First-principles data

According to HSE06 on r2SCAN geometries, an O atom (neighbours Ga at 1.84 Å (which has 4 O), Ga at 1.92 Å (5 O), Ga at 2.01 Å (6 O); 2.8 Å from the defect) at an O vacancy holding one H (charge -1; as H on metal; the missing O was bonded to 3 Ga; nearest metals Ga at 1.9 Å, Ga at 2.1 Å, Ga at 2.2 Å, Ga at 3.2 Å and Ga at 3.3 Å) in amorphous In-Ga oxide (In:Ga = 1:5) (remark: such values missed their lab check; a learned potential made the glass; metals trap two of the electrons, and in HSE06 such forms are almost never as stable as charge +1) has a quadrupole coupling C_Q of ¹⁷O of 4.72 MHz and a field-gradient asymmetry η of 0.52.

At the HSE06 on r2SCAN geometries level, an O atom (bonded to 3 In; 3.38 Å from the defect) at interstitial H (charge -1; as a hydroxyl; nearest metals In at 2.1 Å, In at 2.4 Å, In at 2.4 Å, In at 2.7 Å and In at 2.8 Å) in amorphous indium gallium oxide with an atomic In:Ga ratio of 2:1 (remark: such values missed their lab check; a learned potential made the glass; the structure isn't a minimum in HSE06; it may ionize in a larger cell; metals trap two of the electrons, and in HSE06 such forms are almost never as stable as charge +1) shows a quadrupole coupling C_Q of ¹⁷O of 4.75 MHz.

According to r2SCAN, an O atom (bonded to 1 In and 2 Ga; 2.85 Å from the defect) at an O vacancy with one H 2.5 Å away (charge -1; as H on metal; the missing O was bonded to 2 Ga and 1 Zn; the metals nearest to the vacant site are Ga at 1.4 Å, Zn at 1.6 Å, Ga at 2.9 Å, Ga at 3.4 Å and Zn at 3.4 Å) in amorphous In-Ga-Zn oxide (In:Ga:Zn = 2:3:1) (remark: such values missed their lab check; a learned potential made the glass; metals trap two of the electrons, and in HSE06 such forms are almost never as stable as charge +1) has a quadrupole coupling C_Q of ¹⁷O of 3.77 MHz and a field-gradient asymmetry η of 0.32.